Calculated properties

Compound, Symmetry, Case, Method, Remark, Result
amorphous InGaO_x (In/Ga = 2/1), -, "O atom (bonded to 2 In and 1 Ga; 3.75 Å from the defect) at interstitial H (charge +1; as a hydroxyl; nearest metals Ga at 2.2 Å, Ga at 2.5 Å, In at 2.7 Å, In at 2.8 Å and Ga at 2.8 Å)", LAK on r2SCAN geometries, such values missed their lab check; a learned potential made the glass, ¹⁷O C_Q 4.82 MHz
monoclinic HfO2, P21/c, "Al on Hf's site next to Ta on Hf's site, charge +1, spin 1/2, about C1 symmetry, nucleus: Ta with 7 O at 1.95 to 2.24 Å, part of the defect, 4.04 Å from the atom with the most spin", DD-PBE0 on HSE06 geometries, "transition-metal guests' couplings missed their lab check; a lower, rearranged state exists; the PAW potential made test molecules' isotropic parts too large; the isotropic part lacks core polarization", A_iso(¹⁸¹Ta) 0.98 MHz
"hydroxylated α-Al2O3(0001), with 15.3 bridging OH per nm²", -, "C atom (bonded to N and 3 C) of intact adsorbed Ta(NtBu)(NMe2)3, coverage 0.73 per nm²", r2SCAN+rVV10, -, d(C–N) 1.45 Å; d_min(C–C) 1.53 Å; d_max(C–C) 1.54 Å; height relative to the topmost heavy atom of the surface before adsorption 3.5 Å
acid hydrolysis of the Si–N bond in the silicon nitride cluster model Si(OH)₃-NHSiH₃ by H₃O⁺ in aqueous solution, -, "microsolvated by 6 extra waters, 1 mol/L etchant, associative route", PBE0-D3(BJ)/SMD//B3LYP-D4, this method missed its lab check; ωB97M-V's Si-N barriers are far below those from measured etch rates, maximum Gibbs energy rise from the reactants or any minimum to a later transition state at 25 °C 40.8 kJ/mol; log10 of the pseudo-first-order Eyring rate constant per bond in s⁻¹ at 25 °C and 1 mol/L etchant 5.6
atomic Cl adsorbed on Al-terminated Al3Ta(110) precovered with 4.3 I per nm², -, 1.4 nm² cell, rev-vdW-DF2, this method missed its lab check on clean surfaces, energy of adsorption (negative = exothermic) -3.25 eV; coverage-induced change in adsorption energy from the clean surface (positive if weaker) 0.65 eV
a-In–Ga–Zn–O with cation ratio In:Ga:Zn = 1:4:1, -, "In atom (neighbours O at 2.09, 2.15, 2.19, 2.19 and 2.30 Å; H at 1.83 Å; nearest metal Ga at 3.00 Å; 1.83 Å from the defect) at an O vacancy holding two H (charge 0; as two H on metals; the missing O was bonded to 1 In, 1 Ga and 2 Zn; nearest metals Zn at 1.9 Å, Zn at 2.0 Å, In at 2.2 Å, Ga at 2.3 Å and Ga at 3.6 Å)", HSE06 ΔSCF on r2SCAN geometries, not checked against measurements; a learned potential made the glass; includes a lasting rearrangement of the glass, In 3d core-level binding energy shift relative to the In average in the defect-free film 0.02 eV
O vacancy near the interface of orthorhombic Hf₀.₅Zr₀.₅O₂(100) on amorphous SiO₂, -, "5.0 Å into the amorphous SiO2 from interface 1, total charge 0, reaction: Si-Si + HF → Si-F + H-Si", HISS, one path at one site in one model; may include a change elsewhere in the stack; not checked against measurements, "forward energy barrier 1.53 eV; reverse activation energy 3.21 eV; reaction energy, ΔE -1.68 eV"
TS of the protolysis Al(CH₃)₂F(g) + HF(g) → Al(CH₃)F₂(g) + CH₄(g), -, S = 0 pathway, ωB97X-D3(BJ), -, r_Al–C (breaking bond) 2.04 Å; bond order (Mayer) of the Al–C bond undergoing cleavage 0.82; r_H–F (breaking bond) 1.05 Å; bond order (Mayer) of the H–F bond undergoing cleavage 0.62; r_Al–F (forming bond) 1.95 Å; Mayer bond order of the forming Al-F bond 0.45
"cation–anion codoped Pca2₁ ZrO₂ (La on 6.25% of cation sites, F on 3.12% of anion sites)", -, "fully relaxed, one Zr₃₀La₂O₆₂F₂ SQS, lowest unconstrained polarization switching pathway found for 32 f.u.", r2SCAN+rVV10, -, transition-state volume per cation 34.82 Å^3; theoretical bandgap (at the transition state) 4.52 eV
amorphous GaZnO_x (Ga/Zn = 1/5), -, "12 Ga atoms, defect-free quenched configuration #3", DFT (r2SCAN), not checked against measurements; a learned potential made the glass, std dev of initial-state ΔBE(Ga 1s) over atomic sites 0.18 eV; minimum initial-state Ga 1s binding energy shift relative to the mean -0.34 eV; highest Ga 1s binding energy shift from the atoms' average in the initial-state approximation 0.29 eV
migration of the N atom from a deeper site toward the Al-terminated (110) surface of Al₃Ti, -, "least strongly bound atom of the N adlayer (5.7 nm⁻², 4 per cell), from its lowest-energy site within 2.15 Å below the surface to its lowest-energy adsorption site, other adatoms remaining on the surface", RPBE on rescaled rev-vdW-DF2 geometries, not checked against measurements, overall classical barrier height (ZPE excluded) 0.25 eV
gas-phase ligand exchange Rh(Me-amd)(CO)2 + SiH2Cl2 → RhCl(CO)2 + SiH2ClN(C(CH3)(NCH3))(CH3), -, "Me-amd: N,N'-dimethylacetamidinate", ωB97X-D3(BJ), -, interatomic distance R(Rh-Cl) of the newly created bond in the first product 2.24 Å; first-product Mayer bond order for the newly created Rh–Cl bond 0.84; Hirshfeld charge of Rh in the first product 0.27 e; newly formed Si–N bond distance in product 2 1.79 Å; Mayer bond index for the Si-N bond formed in the second product 1.37; Hirshfeld charge on Si in the second product 0.33 e
gaseous CuO2, -, name: copper dioxide, G0W0@ωB97X-D3(BJ)//ωB97X-D3(BJ), not checked against measurements; a ground state's spin is unsure, "binding energy of occupied level 13 counted down from the HOMO, degenerate levels counted once 15.1 eV; binding energy of occupied level 14 counted down from the HOMO, degenerate levels counted once 15.5 eV; binding energy of occupied level 15 counted down from the HOMO, degenerate levels counted once 16.0 eV; binding energy of occupied level 16 counted down from the HOMO, degenerate levels counted once 27.8 eV; binding energy of occupied level 17 counted down from the HOMO, degenerate levels counted once 30.6 eV"
bare Co(0001), -, "ordered monolayer of the carboxylic acid C7HF5O2 (R-COOH → RCOO* + ½ H2, R = pentafluorophenyl)", BEEF-vdW on rev-vdW-DF2 geometries, this kind of calculation missed its lab check, "surface coverage that minimizes the energy per molecule (out of 2.72, 3.17 and 3.81) 3.81 molecules/nm²"
"Si₃H₈* → SiH₃SiH₂* + SiH₃* on Cl-precovered, Si-terminated Mo₃Si(110) (8.9 Cl/nm²)", -, A = 1.35 nm², r2SCAN+rVV10//rev-vdW-DF2, "the same calculation in rev-vdW-DF2 missed its lab check on clean surfaces' barriers; the layer rearranges into a higher form than its reference, and a lower one may exist; DFT didn't follow the whole path", "transition-state energy relative to the adsorbed reactant 2.42 eV; reverse barrier height, Eb,rev, from products at infinite separation on the surface 0.90 eV; transition-state energy relative to the gas-phase reactant 1.97 eV"
interstitial Si near the interface of HfO2/SiO2 on Si(001), -, "0.4 Å into the amorphous SiO2 from interface 2, the first interface of SiO2 with HfO2, bonded to 3 O + 1 Si at charge +2, bonded to 3 O + 1 Si at charge 0", HISS, one site in one model; shallow levels aren't counted; includes a wider rearrangement of the stack, stable charge state throughout the Si band gap 2 e
monoclinic gallium oxide, -, "O-site S (SO), 3-coordinate O site, mean O–Ga bond length 1.91 Å, spin-only moments 1 μB (charge +1) and 0 μB (charge 0)", hybrid DFT (HSE06), "one charge is never the lowest (negative U); such barriers missed their lab check, and real ones can be far lower", "height of the crossing point above the initial-state minimum in the configuration coordinate diagram, electron capture at q = +1 0.63 eV; Marcus barrier height for electron trapping at the defect with charge +1 1.09 eV"
In3AlAs4, P-43m, "Te on As's site, an ordered alloy, in the growth that favours it most, with chemical potentials relative to the elements of -0.35 eV for Te and -0.2 eV for As", r2SCAN+rVV10 with HSE06 band edges + a hydrogenic model with r2SCAN's band mass, not checked against measurements, energy of formation for net charge 0 with the electron chemical potential at the VBM 0.54 eV
one additional O atom incorporated in an amorphous Ti₄₂Si₈N₅₀ matrix, -, averaged over the simulated samples, DFT (r2SCAN), "not checked against measurements; the glass itself settled at a site, which makes this unsure; a saddle's energy may be too low, if the glass itself settled; a most stable site has a host atom moved to another place, and a lower one may have been missed; a learned potential made the glass", ZPE contribution to the diffusion activation energy -0.03 eV
RuAl, Pm-3m, interstitial N next to a vacancy of Ru, RPBE, not checked against measurements, "ΔEf relative to the most stable N site (Ru-rich limit set by E_f = 0 for a native defect) 1.60 eV; ΔEf relative to the most stable N site (Al-rich limit set by E_f = 0 for a native defect) 0.56 eV; formation energy relative to the most stable N site, at the midpoint of the chemical potential range 1.08 eV"
"bare Ge(100), with buckled dimers (p(2×2))", -, "intact adsorbed Sn(NMe2)4, coverage 0.78 per nm²", r2SCAN on r2SCAN+rVV10 geometries, "at best metastable, as a reacted form is lower", change in the vacuum energy level from the adsorbate-free to the adsorbate-covered surface -1.34 eV
IrF* dissociation to Ir* and F* on Ir(111) at a preadsorbed B coverage of 23.3 nm⁻², -, A = 1.03 nm², harmonic transition-state theory on r2SCAN+rVV10//rev-vdW-DF2, the same calculation in rev-vdW-DF2 missed its lab check on clean surfaces' barriers; the surface itself rearranges; the search may have missed a lower arrangement of the layer, "200 °C forward rate constant, log10(k/s⁻¹) 2.9; 300 °C forward rate constant, log10(k/s⁻¹) 4.5; 400 °C forward rate constant, log10(k/s⁻¹) 5.7; log10 of the reverse rate constant in s⁻¹ at 300 °C, per site at unit coverages -2.6"
near-interface N vacancy in Al₂SiO₅/GaN(0001), -, "interface 2: N-polar GaN(0001̄) against Al₂SiO₅, site 3.5 Å into GaN with 4 Ga neighbours", hybrid DFT (HSE06), one site in one model, integrated spin density in charge state +3 0.00 μB; shortest Ga-Ga distance across the vacancy in charge state +3 3.62 Å
HZO, "Pc, monoclinic", "O-site N neighboring Hf-site Sr (NO–SrHf), polar orthorhombic phase, Hf and Zr in alternate (001) planes, charge +1, at a 3-fold site of O, C1 symmetry, local vibrational mode: the only one", DFT (r2SCAN), -, kinetic energy distribution (KED) fraction for the N atom in the defect 0.57; kinetic energy distribution (KED) fraction for the more strongly contributing of 2 O atoms located 1.47 Å from the defect N 0.29; mode kinetic energy fraction on O at 1.47 Å from the defect N atom (lower value of 2 such neighbors) 0.13